First-principles data

compound, symmetry, system, method, result, experimental value
SnReTe4, P-6m2, at 4 GPa, rev-vdW-DF2, cell length a 3.532 Å; cell length c 14.05 Å; density 8.921 g cm⁻³; ⟨dNN⟩ 2.904 Å; mean distance d_avg of the 6 nearest atoms from the Sn site 3.110 Å, -
GeWO5, No. 107, pressurized to 4 GPa, PBE, cell length a 5.081 Å; cell length c 8.708 Å; density 4.971 g cm⁻³; ⟨dNN⟩ 1.805 Å; minimum first-shell coordination distance d_min of O 1.792 Å; maximum distance from O to its first-shell neighbors 1.860 Å, -
Ti2HfCN2, I4/mmm, -, PBEsol, cell length a 3.103 Å; cell length c 12.91 Å; density 8.397 g cm⁻³; ⟨dNN⟩ 2.107 Å, -
Bi5SbTe6, P3m1, -0.75% biaxial strain in the (0001) plane, PBE+D3(BJ), cell length a 4.368 Å; cell length c 23.96 Å; density 8.106 g cm⁻³; ⟨dNN⟩ 3.079 Å; minimum first-shell coordination distance d_min of Bi 3.051 Å; maximum distance from Bi to its first-shell neighbors 3.244 Å, -
Ta4NbWCN5, No. 6, uniaxially strained by +1.5% along [010], PBE, cell length a 5.195 Å; unit cell dimension b 2.957 Å; cell length c 9.097 Å; density 12.86 g cm⁻³; ⟨dNN⟩ 2.079 Å; minimum first-shell coordination distance d_min of W 2.011 Å, -
α-MoSi2, No. 139, pressurized to 6 GPa, PBEsol, cell length a 3.165 Å; cell length c 7.771 Å; density 6.492 g cm⁻³; ⟨dNN⟩ 2.574 Å; minimum first-shell coordination distance d_min of Mo 2.581 Å; maximum distance from Mo to its first-shell neighbors 2.600 Å, "MoSi2 (tetragonal, I4/mmm) at ambient pressure: a = 3.2, c = 7.8 Å, density = 6.24 g/cm³ (theoretical density)"
Cd5Se2Te3, No. 12, -, r2SCAN, cell length a 13.24 Å; unit cell dimension b 5.944 Å; cell length c 9.372 Å; density 6.995 g cm⁻³; ⟨dNN⟩ 2.872 Å; β (conventional cell) 134.8 degrees, -
TaNiAl2, No. 139, -, PBEsol, cell length a 3.850 Å; cell length c 7.809 Å; density 8.424 g cm⁻³; ⟨dNN⟩ 2.722 Å, -